r2SCAN predicts that an O atom (bonded to 1 In, 1 Ga and 1 Zn at 1.83 to 2.22 Å) in amorphous InGaZnO_x (In/Ga/Zn molar ratio 1/1/4) (defect-free quenched configuration #4) (remark: such values missed their lab check; a learned potential made the glass) has a ¹⁷O quadrupolar coupling constant C_Q of 4.88 MHz and an EFG asymmetry parameter η of 0.27.

LAK on r²SCAN geometries predicts that an O atom (bonded to 2 Ga and 1 Zn at 1.88 to 1.98 Å) in amorphous InGaZnO_x (In/Ga/Zn molar ratio 1/3/2) (defect-free quenched configuration #2) (remark: such values missed their lab check; a learned potential made the glass) has a ¹⁷O quadrupolar coupling constant C_Q of 4.30 MHz.

ωB97M-V//PBE0-D3(BJ) gives the gas-phase reaction SiH2I2 + H2O → SiHI2(OH) + H2 a reaction enthalpy at 298 K of -89.0 kJ/mol, a reaction Gibbs energy, ΔrG, at T = 298 K and p = 1 bar of -82 kJ/mol, a reaction Gibbs energy, ΔrG, at T = 500 K and p = 1 bar of -78 kJ/mol and a reaction Gibbs energy, ΔrG, at T = 700 K and p = 1 bar of -75 kJ/mol.

r²SCAN+rVV10 gives a P4mm BaTiO₃(001) slab between two RuO₂-terminated SrRuO₃(001) electrodes held at the same potential (17 cation planes thick, ending in BaO, cubic perovskite SrRuO3 strained to fit the film, abrupt single-domain model, at the interface that the polarization points away from) (remark: not checked against measurements) an interfacial Ba–Ru contact density (Ba in the film, Ru in the electrode) of 25.4 per nm², a shortest Ba(film)–Ru(electrode) distance of 3.45 Å, an avg. contact length, film Ba to electrode Ru of 3.45 Å, an interfacial Ba–Sr contact density (Ba in the film, Sr in the electrode) of 6.4 per nm², a shortest Ba(film)–Sr(electrode) distance of 3.97 Å and an avg. contact length, film Ba to electrode Sr of 3.97 Å.

RPBE//rev-vdW-DF2 gives the reaction acac* + HI* → Hacac* + I* on Co(0001) (Hacac: acetylacetone (enol), acac: acetylacetonate) (remark: no saddle, as the path falls straight to the products) an energy of the highest point on the proposed path relative to the reactants adsorbed separately of 0.27 eV.

r2SCAN predicts that an O atom (bonded to 2 In and 2 Zn; 3.47 Å from the defect) at interstitial H (charge -1; as H on metal; nearest metals Ga at 1.6 Å, In at 2.2 Å, Zn at 3.2 Å, Zn at 3.3 Å and Zn at 3.3 Å) in amorphous InGaZnO_x (In/Ga/Zn molar ratio 3/1/2) (remark: not checked against measurements; a learned potential made the glass; usually not the lowest form at this charge; without the cell's charged background, about 0.2 eV higher per unit of positive charge; with the core hole its sign may differ) has a ΔEB(O 1s, initial state) with respect to the pristine-film O average of 0.30 eV and an O 1s BE shift (initial state only, same atom, defective minus pristine) of 0.19 eV.

r2SCAN gives a Ga atom (bonded to 4 O at 1.82 to 1.88 Å) in non-crystalline InGaZnO₄ formed by cooling at 270 kelvin per picosecond (defect-free quenched configuration #2) (remark: such values missed their lab check; a learned potential made the glass) a ⁷¹Ga quadrupole coupling constant (C_Q) of -17.5 MHz and an EFG asymmetry parameter η of 0.72.

r²SCAN+rVV10 gives the reaction Si-OH + NH3 → Si-NH2 + H2O of one molecule with one Si-OH bond in amorphous SiO2 with one OH group to six Si (modelled as Si36O75H6) (at one 1.61 Å bond picked for a low transition state, with the attacked Si bonded to 4 O, and the leaving O to 1 H and 1 Si at an angle of 125° to the bond, with the molecule beside it, before it reacts) (remark: the glass is a bond-switching model; other bonds change too) a distance between the attacked Si and the leaving O of 1.62 Å, a Si–N_mol distance at the attacked Si of 4.47 Å, a N–H distance (N from the molecule, H the transferred atom) of 1.02 Å and a distance of the transferred hydrogen atom from the leaving oxygen atom of 4.04 Å.

r2SCAN gives a substitutional Sc impurity at the La site in A-La₂O₃ (charge-state-specific ground-state geometry) (remark: not checked against measurements) a relaxation volume for q = -1, EF at the VBM of -4.0 Å3 and an Ω_rel for q = -1 with EF at the conduction-band minimum of -4.3 Å3.

PBEsol ΔSCF on r²SCAN geometries gives the O-N pair (O(S)–N(S)) in 2H-MoS₂ [P6₃/mmc] (2H polytype, at the measured lattice, charge -1, atom: O with 3 Mo at 2.08 Å and 1 N at 2.39 Å, part of the defect) (remark: such values missed their lab check) an O 1s binding energy minus that of oxygen substituting for sulfur in charge state 0 of -0.68 eV.

optB88-vdW//rev-vdW-DF2 predicts that the reaction Mo(NH2)Cl3* → Mo(HCl)(NH)Cl2* on Mo/N-terminated β-Mo2N(001) (remark: this method puts whole depositions too far uphill) has a ΔE of reaction with adsorbates at infinite separation of 2.30 eV.

r²SCAN-D4//ωB97X-D3(BJ) gives gas-phase dissociative attachment (e + MoF₅(SH) → SH + MoF₅⁻) (remark: not checked against measurements) a thermochemical onset at 0 K of -1.22 eV.

HSE06 ΔSCF on r²SCAN geometries gives Zn at an interstitial site in c-Si (charge 0, atom: Si with 4 Si at 2.36 to 2.41 Å and 1 Zn at 2.46 Å, 2.5 Å from the defect) (remark: such values missed their lab check; one k-point can split like atoms by about 0.3 eV; the frozen core may make Si's shifts 10 to 20% too large) a Si 2p core-level shift relative to the perfect crystal of 0.25 eV.

r²SCAN+rVV10 predicts that Ruddlesden-Popper Sr2TiO4 with 1 Ba for Sr in 4 formula units (stress-free, space group P4mm, the ideal Ruddlesden-Popper cell's axes a ≤ b) (remark: not checked against measurements; includes local shifts around the defects) has an average polar shift of Ti in the a direction of 0.000 Å, a mean Ti polar displacement ⟨ub⟩ of 0.000 Å, an average c-axis polar displacement of titanium atoms of 0.000 Å and an ionic polarisation using formal charges of 1.0 μC/cm2.

ωB97M-V/C-PCM//B3LYP-D4 gives the scission of the Si–Si bond in the Si native oxide model cluster SiH(OSiH₃)₂-SiH₃ by aqueous OH⁻ (plus 3 explicit H2O, etchant conc. 1 M, proceeding associatively) (remark: this method missed its lab check; rough, as its top isn't a saddle) a free energy of activation ΔG_act (25 °C, max. rise from reactants or any prior minimum) of 47.1 kJ/mol and a log10 of the Eyring rate constant per bond (s⁻¹) at 25 °C and 1 M etchant of 4.5.

r2SCAN predicts that A15 V3Sb [Pm-3n] (r2SCAN structure) has an average carrier speed at the Fermi level of 2.28 ×10⁵ m/s.

optB88-vdW//r²SCAN+rVV10 predicts that the reaction O-H* + RuO4 → O-RuO3(OH)* on a-Ta₂O₅ with a surface OH coverage of 4.7 per nm² (A = 1.27 nm² per cell) (remark: r2SCAN+rVV10 missed its lab check on barriers; a lower path may exist; one patch of a glass that a learned potential made; the slab has a lower form) has a surface reaction barrier starting from the adsorbed state of 1.46 eV and an apparent activation energy relative to the separated reactants of 0.73 eV.

LDA predicts that perovskite SrTiO₃ with 2 N substituting for O and 1 O vacancy per 4 formula units (most stable configuration found, fully relaxed, P1 symmetry, pseudocubic a ≤ b ≤ c) (remark: not checked against measurements; omits the quantum motion that keeps real SrTiO3 non-polar; includes local shifts around the defects) has an average polar shift of Ti in the a direction of 0.001 Å, a mean Ti polar displacement ⟨ub⟩ of 0.068 Å and an average c-axis polar displacement of titanium atoms of 0.017 Å.

B2GP-PLYP-D3(BJ)//ωB97X-D3(BJ) predicts that the gas-phase dissociative ionization e⁻ + MePO3H2 → CH2P(O)(OH)2⁺ (rearranged) + H + 2 e⁻ (parent molecule: methylphosphonic acid) (remark: not checked against measurements) has a thermochemical onset at 0 K of 12.58 eV.

r²SCAN+rVV10//rev-vdW-DF2 gives the reaction 3/4 Mo3Si(s) + MoI4(g) → 1/4 Mo5Si3(s) + 2 MoI2(s) (remark: this method missed its lab check, putting depositions too far uphill) an electronic energy of reaction of -2.49 eV, a ΔG at 200 °C with each gas at 1 bar of -1.30 eV, a ΔG at 300 °C with each gas at 1 bar of -1.07 eV and a ΔG at 400 °C with each gas at 1 bar of -0.84 eV.

r²SCAN (VASP) predicts that As substituting for P at the (111) coherent twin boundary in InP [F4̄3m] (rotational twin, charge state 0) (remark: not checked against measurements) has a ΔE_seg (site adjacent to the fault plane, nearest position, negative = segregation favored) of -0.001 eV.

scalar-relativistic CCSD(T) predicts that the isolated neutral S–Ta diatomic system (head-on approach along the lowest potential curve found, at the stated c.m. energy) (remark: not checked against measurements) has a closest-approach distance at 1000 eV of 0.577 Å.

PBE0-D3(BJ)/SMD//B3LYP-D4 gives the Si–N bond-breaking reaction between H₃PO₄ and SiF₃-NH₂ (silicon nitride in the cluster approximation) under aqueous conditions (plus 3 explicit H2O, etchant conc. 1 M, proceeding associatively) (remark: this method missed its lab check) a Gibbs free energy of the product complex relative to the separated reactants at 25 °C of -73.4 kJ/mol.

rev-vdW-DF2 gives ClF₃ on clean CoSi₂(111) with a Si-Co-Si trilayer termination (coverage 0.91 per nm², reacted: split into Cl (on Si) and 3 × F (on Si), 3 Cl-F bonds opened) (remark: not checked against measurements; distant slab atoms move, so it may depend on the cell's size) an energy change on reactive adsorption of the gas-phase molecule (negative if exothermic) of -11.86 eV.